First-principles data

Calculations on Sc5PSe4 (space group I4/m) with r²SCAN+rVV10 yield a density of 4.76 g/cm³, an energy above competing phases of 13 meV/atom, a cohesive energy of 5.40 eV/atom and a states at Fermi level of 0.52 per eV per atom. With r²SCAN+rVV10, we obtain for orthorhombic Cs₂LiGaP₂ (space group Ibam) a density of 4.19 g/cm³, an energy above competing phases of -39 meV/atom and a cohesive energy of 2.90 eV/atom. With r2SCAN meta-GGA, we obtain for orthorhombic YNiPb (space group Pnma) a density of 9.31 g/cm³, an energy above competing phases of 0 meV/atom, a cohesive energy of 4.36 eV/atom and a states at Fermi level of 0.49 per eV per atom. With r²SCAN+rVV10, we obtain for monoclinic rubidium carbodiimide (space group C2/m) a density of 3.48 g/cm³, an energy above competing phases of -305 meV/atom and a cohesive energy of 4.40 eV/atom. With r²SCAN+rVV10, we obtain for monoclinic AgGa₁₅Ge₄Sb₈Te₄ (space group Cm) a density of 5.55 g/cm³, an energy above competing phases of 52 meV/atom, a cohesive energy of 3.20 eV/atom and a states at Fermi level of 0.15 per eV per atom. With r2SCAN meta-GGA, we obtain for hexagonal Sc₃IrAl₃Si₂ (space group P-62m) a density of 5.02 g/cm³, an energy above competing phases of -48 meV/atom, a cohesive energy of 5.30 eV/atom and a states at Fermi level of 0.28 per eV per atom. With r2SCAN meta-GGA, we obtain for Ca3MgO4 (space group Cmmm) a density of 3.41 g/cm³, an energy above competing phases of 85 meV/atom and a cohesive energy of 5.49 eV/atom. With r2SCAN meta-GGA, we obtain for orthorhombic Sr₂Pb (space group Pnma) a density of 5.41 g/cm³, an energy above competing phases of -77 meV/atom and a cohesive energy of 2.85 eV/atom. With r2SCAN meta-GGA, we obtain for SrAl2Sb2O7 (space group R32) a density of 4.26 g/cm³, an energy above competing phases of 25 meV/atom and a cohesive energy of 5.36 eV/atom. Calculations on cubic ordered AlSb₀.₁₂₅As₀.₈₇₅ (space group F-43m) with r2SCAN meta-GGA yield a density of 3.79 g/cm³, an energy above competing phases of 20 meV/atom and a cohesive energy of 3.77 eV/atom. With r2SCAN meta-GGA, we obtain for monoclinic MnCr₂Se₄ (space group C2/m) a density of 5.50 g/cm³, an energy above competing phases of 27 meV/atom and a cohesive energy of 3.77 eV/atom. With r2SCAN meta-GGA, we obtain for Mo2N (space group I41/amd) (no spin) a density of 9.53 g/cm³, a cohesive energy of 5.67 eV/atom and a states at Fermi level of 0.675 per eV per atom. Experimentally, Mo2N (β, tetragonal, I41/amd) has a density of 9.3 g/cm³. With r2SCAN meta-GGA, we obtain for trigonal MgAl₂Ge₂ (space group P-3m1) a density of 3.78 g/cm³, an energy above competing phases of -25 meV/atom, a cohesive energy of 3.46 eV/atom and a states at Fermi level of 0.09 per eV per atom. With r²SCAN+rVV10, we obtain for hexagonal CsThSe₂ (space group P6₃/mmc) a density of 6.55 g/cm³, an energy above competing phases of 30 meV/atom, a cohesive energy of 4.89 eV/atom and a states at Fermi level of 0.68 per eV per atom. Calculations on triclinic cadmium pyroborate (space group P-1) with r2SCAN meta-GGA yield a density of 5.14 g/cm³, an energy above competing phases of -3 meV/atom and a cohesive energy of 5.25 eV/atom. Calculations on rhombohedral ZnMnCl₄ (space group R-3m) with r²SCAN+U+rVV10 yield a density of 3.32 g/cm³ and an energy above competing phases of 14 meV/atom. Calculations on Eu3CdO (space group Pm-3m) with r2SCAN meta-GGA yield a density of 7.57 g/cm³, an energy above competing phases of 2 meV/atom, a cohesive energy of 3.46 eV/atom and a states at Fermi level of 1.24 per eV per atom. With r2SCAN meta-GGA, we obtain for tetragonal Al₈Si (space group I4/mmm) a density of 2.88 g/cm³, an energy above competing phases of 64 meV/atom, a cohesive energy of 3.65 eV/atom and a states at Fermi level of 0.38 per eV per atom. Calculations on Nb3Ga (space group P42/n) with r2SCAN meta-GGA yield a density of 8.22 g/cm³, an energy above competing phases of 82 meV/atom, a cohesive energy of 5.73 eV/atom and a states at Fermi level of 0.84 per eV per atom. Calculations on tetragonal Ru₅Ir₄ (space group I4/mmm) with r2SCAN meta-GGA yield a density of 17.02 g/cm³, an energy above competing phases of 43 meV/atom, a cohesive energy of 6.66 eV/atom and a states at Fermi level of 0.87 per eV per atom. With r²SCAN+rVV10, we obtain for tetragonal Ti₃Sn₂O₁₀ (space group P4₂/mnm) a density of 5.44 g/cm³, an energy above competing phases of 34 meV/atom and a cohesive energy of 6.12 eV/atom. With r2SCAN meta-GGA, we obtain for tetragonal Nb₃Au₂ (space group I4/mmm) a density of 12.63 g/cm³, an energy above competing phases of -33 meV/atom, a cohesive energy of 5.42 eV/atom and a states at Fermi level of 0.68 per eV per atom. Calculations on YInTe2 (space group R-3m) with r2SCAN meta-GGA yield a density of 5.59 g/cm³, an energy above competing phases of 21 meV/atom and a cohesive energy of 3.93 eV/atom. Calculations on monoclinic Hf₄NiGe₄ (space group C2/m) with r2SCAN meta-GGA yield a density of 11.48 g/cm³, an energy above competing phases of 45 meV/atom, a cohesive energy of 5.79 eV/atom and a states at Fermi level of 0.48 per eV per atom.